When Mn(O2)(OH)2·4H2O (C2/c, monoclinic) is calculated with HSE06+D3, the ΔHf is -1.0 eV per atom. When Fe3GaO6 (R3, rhombohedral) is calculated with HSE06, the ΔHf is -1.8 eV per atom.